DFT results

Q: What does r2SCAN give for Bi2O3 in P42?
A: The G-modulus is 8 GPa and the Young's modulus E is 20 GPa.
Experimentally, Bi2O3 (β (tetragonal)) has a Young's modulus of 90 GPa (490 nm film on fused quartz, (021) oriented, nanoindentation).

Task: estimate the G0W0 with the Bethe-Salpeter equation (from r²SCAN) result for LiBC2O6 in C2.
Answer: lowest direct excitonic transition energy from G₀W₀ and the Bethe–Salpeter equation 6.61 eV and theoretical exciton binding energy E_b accounted for in the optical band gap 3.96 eV

Q: What does r2SCAN give for LaThFe4Ge3Si in Amm2?
A: The theoretical band gap is 0.00 eV.

Task: estimate the DD-RSH-CAM with spin-orbit coupling result for Rb3AsTeSeS2 in P21/c.
Answer: theoretical band gap 3.71 eV

Task: estimate the r2SCAN result for V3Sn2 in R-3m.
Answer: E_f -0.07 eV per atom

Task: estimate the HSE06 result for Be7Si2O11 in P21.
Answer: theoretical band gap 8.06 eV

Task: estimate the r2SCAN result for Sr3Y2P4 in R3.
Answer: theoretical band gap 1.45 eV

Q: What does r²SCAN+rVV10 give for InSiPS2 in P3m1?
A: The mass density is 3.67 g/cm^3, the energy above the lowest-energy combination of other phases is 78 meV atom⁻¹ and the crystal binding energy relative to isolated atoms is 3.95 eV per atom.

Q: What does r2SCAN give for BaMg2Te3 in Pmn21?
A: The mass density is 4.22 g/cm^3, the energy above the lowest-energy combination of other phases is 25 meV atom⁻¹ and the crystal binding energy relative to isolated atoms is 3.43 eV per atom.

Task: estimate the r2SCAN result for Cs3Li2Al3TiF18 in R3m.
Answer: E_f -3.62 eV per atom

Q: What does r²SCAN+rVV10 give for Fe3Sb2 in P63/mmc?
A: The mass density is 8.15 g/cm^3, the energy above the lowest-energy combination of other phases is 61 meV atom⁻¹, the crystal binding energy relative to isolated atoms is 4.01 eV per atom and the N(E_F) is 0.23 per eV per atom.

Q: What does r²SCAN+rVV10 give for AgAl2SbSe2 in I-4m2?
A: The mass density is 4.70 g/cm^3, the energy above the lowest-energy combination of other phases is 123 meV atom⁻¹ and the crystal binding energy relative to isolated atoms is 3.63 eV per atom.

Q: What does r2SCAN give for W2MoN5 in Cm?
A: The maximum local moment m_max is 1.19 Bohr magnetons, the magnetic polarization J is 0.00 T and the lowest energy among non-FM spin configurations, referenced to FM is -169 meV per magnetic atom.

Task: estimate the r2SCAN result for Zr2SiO6 in P2/c.
Answer: cell volume per atom 12.0 Å³ per atom

Task: estimate the r²SCAN+rVV10 result for AsSe2 in C2.
Answer: G-modulus 9 GPa and Young's modulus E 24 GPa

Task: estimate the r²SCAN+rVV10 result for Sn3Sb2Te6 in R-3m.
Answer: cell volume per atom 32.2 Å³ per atom

Task: estimate the GW (G₀W₀@HSE06) result for Sc4Ge4NO2F27 in Pm (start: HSE06).
Answer: theoretical band gap 5.44 eV

Task: estimate the r2SCAN result for La2BN3 in Pmmn.
Answer: mass density 5.50 g/cm^3 and crystal binding energy relative to isolated atoms 6.28 eV per atom

Task: estimate the r²SCAN+rVV10 result for ZrSnSiO6 in Cccm.
Answer: E_f -2.91 eV per atom

Task: estimate the r2SCAN result for MoIrAl3 in Pm-3m.
Answer: maximum local moment m_max 1.26 Bohr magnetons, magnetic polarization J 0.25 T, magnitude of the spin polarisation P at the Fermi energy 60 % and lowest energy among non-FM spin configurations, referenced to FM 4 meV per magnetic atom

Q: What does r2SCAN give for Mn3Al in P63/mmc?
A: The E_f is -0.17 eV per atom.

Q: What does r²SCAN+U give for Cu5FeSc2Ga3AlO13 in P3m1?
A: The mass density is 5.30 g/cm^3 and the energy above the lowest-energy combination of other phases is 78 meV atom⁻¹.

Task: estimate the r2SCAN result for MgBe2H6 in P21/c.
Answer: G-modulus 8 GPa and Young's modulus E 20 GPa

Task: estimate the r2SCAN result for Cu4GeO4 in Immm.
Answer: E_f -0.84 eV per atom

Task: estimate the r²SCAN+rVV10 result for KBaSbO4 in P4/nmm.
Answer: mass density 5.49 g/cm^3, energy above the lowest-energy combination of other phases 33 meV atom⁻¹ and crystal binding energy relative to isolated atoms 4.67 eV per atom

Q: What does r2SCAN give for the (-111) surface of Mn4Al11 in P-1?
A: The surface energy σ is 1.49 J/m2.

Q: What does r²SCAN+rVV10 give for Bi2Mg8Te5 in C2?
A: The magnetic moment is 0.00 μ_B/atom.

Q: What does PBEsol+DMFT at 600 K with a fixed double counting give for LiCoN in Pnma (double counting: fixed, bands: pbesol, kelvin: 600)?
A: The magnetic-ion character at the poorer band edge in DMFT, set to 0 if gapless or if a wide band determines the gap is 0.00 %.

Task: estimate the PBEsol result for Ca3Lu2CrFe4C10 in Amm2.
Answer: cell volume per atom 11.9 Å³ per atom

Q: What does r2SCAN give for GaHf2O4 in P21/m?
A: The cell volume per atom is 12.8 Å³ per atom.

Task: estimate the r2SCAN result for Co2Ni4B in P2/c.
Answer: mass density 8.68 g/cm^3, energy above the lowest-energy combination of other phases 75 meV atom⁻¹, crystal binding energy relative to isolated atoms 4.97 eV per atom and N(E_F) 0.77 per eV per atom

Q: What does r2SCAN give for Ruddlesden-Popper Ba2SnO4 in I4/mmm?
A: The mass density is 6.60 g/cm^3, the energy above the lowest-energy combination of other phases is -30 meV atom⁻¹ and the crystal binding energy relative to isolated atoms is 5.28 eV per atom.
Measurements on Ba2SnO4 (I4/mmm) find a density of 6.4 g/cm³ (nanostructure, experimental, nanocrystalline powder, hydrostatic in toluene).